When the (0001) face of F3Y (space group No. 165) (6.9 Å thick) is calculated with HISS+SOC, the calculated E_gap is 10.16 eV.